First-principles data

Within r2SCAN, Na2HgGeO4 (space group C2/c) is found to have a mean atomic volume of 14.6 A^3/atom. monoclinic LiSrCu (space group C2/m) was studied in r2SCAN, where its mean atomic volume equals 26.9 A^3/atom.